First-principles data

Within PBEsol on r²SCAN+rVV10 geometries, perovskite BaTiO<sub>3</sub> with 1 Bi_Ba and 1 Na_Ba substitutions in 8 formula units (lowest arrangement found, stress-free, space group Cm, pseudocubic axes a ≤ b ≤ c) (remark: not checked against measurements; functionals give different space groups) is found to have an avg. Na Born effective charge (BEC, aa component) of 1.16 e, an average Born effective charge of Na along the b axis of 1.16 e, a ⟨Z*<sub>cc</sub>⟩ of Na of 1.29 e, an avg. Ti Born effective charge (BEC, aa component) of 6.59 e, an average Born effective charge of Ti along the b axis of 6.59 e and a ⟨Z*<sub>cc</sub>⟩ of Ti of 5.21 e.